Calculated properties

r2SCAN gives a H interstitial in Nb3SiC (No. 63) a binding energy of a single interstitial H atom of 0.04 eV, an effective volume of one added hydrogen atom of 1.9 Å³ and a change in total magnetization of the cell upon insertion of one H atom of 0.00 μ_B.
r2SCAN gives PtAg5 (P-3m1) a K0 of 126 GPa.
r2SCAN gives Fe3Rh4Ge (No. 229) a net magnetization of 0.0 μ_B/atom.
r2SCAN+rVV10 gives a neutral vacancy on the Se sublattice in CaSnSe2 (No. 123) (under selenium-rich conditions) a formation energy E_f of 3.1 eV.